DFT results

BaRhSi (P4/nmm) was studied in r²SCAN, where its ρ equals 5.27 g/cc, its E_compound − E_competing phases equals -54 meV per atom, its cohesive energy (E_coh) equals 4.90 eV/atom and its DOS at EF equals 0.43 per eV per atom.
Within r²SCAN, rhombohedral LiCa2Ni2 (#166) is found to have a calculated E_gap of 0.00 eV.